crystal & symmetry & system & theory & remark & result \\
\hline
AgCdSb & F-43m & (110) surface, 4.6 Å film & DFT-PBE & - & density of states within about 0.2 eV of the Fermi energy 0.197 states/eV per atom \\
rock-salt zirconium nitride & - & (001) surface, 6.9 Å film & DFT-PBEsol & - & density of states within about 0.2 eV of the Fermi energy 0.304 states/eV per atom \\
titanium disulfide & P-3m1 & 2D sheet, 3 layers & optB88-vdW & doubtful & density of states within about 0.2 eV of the Fermi energy 0.101 states/eV per atom \\
Si4 Ti1 Zr1 & Amm2 & (010) surface, 7.2 Å film & DFT-r2SCAN & - & density of states within about 0.2 eV of the Fermi energy 0.643 states/eV per atom \\
Ge1 Si1 Ti2 & - & slab model of the (010) surface, about 7 Å thick (on the ordered crystal's own axes) & rev-vdW-DF2 & - & density of states within about 0.2 eV of the Fermi energy 0.813 states/eV per atom \\
Ta2NbC3 & I4/mmm & (001) surface, 6.7 Å film & DFT-PBE & - & density of states within about 0.2 eV of the Fermi energy 0.386 states/eV per atom \\
Nb1 Ni1 Si1 & F-43m & (110) surface, 5.9 Å film & DFT (LDA) & - & density of states within about 0.2 eV of the Fermi energy 0.583 states/eV per atom \\
Cu2 Ni1 & I4/mmm & - & DFT-PBEsol & doubtful & density of states within about 0.2 eV of the Fermi energy 0.639 states/eV per atom \\
Al1 Cu1 Ga1 & F-43m & (110) surface, 12.2 Å film & DFT-PBEsol & doubtful & density of states within about 0.2 eV of the Fermi energy 0.327 states/eV per atom \\
δ′-niobium nitride & P63/mmc & (11-20) surface, 7.5 Å film & r2SCAN+D3(BJ) & - & density of states within about 0.2 eV of the Fermi energy 0.378 states/eV per atom \\
VSnSe4 & P2/m & - & DFT (LDA) & - & density of states within about 0.2 eV of the Fermi energy 0.570 states/eV per atom; spin polarization ratio near the Fermi energy 29.84 %; largest single-site spin moment (m_max) 0.754 μB \\
Ag5 In3 & P-3m1 & (11-20) surface, 7.8 Å film & DFT (LDA) & - & density of states within about 0.2 eV of the Fermi energy 0.316 states/eV per atom \\